Simulation summary

silicon-I, Re(Si), charge +1, spin 1, about Td symmetry, nucleus: Si with 3 Si at 2.37 Å and 1 Re at 2.41 Å, 2.41 Å from the atom with the most spin, mean of 4 alike / DD-PBE0 on HSE06 geometries (remark: the isotropic part lacks core polarization) / Fermi-contact hyperfine coupling a for silicon-29: 24.2 MHz / anisotropic HF interaction constant b for ²⁹Si (defined by A∥ = a + 2b): 1.00 MHz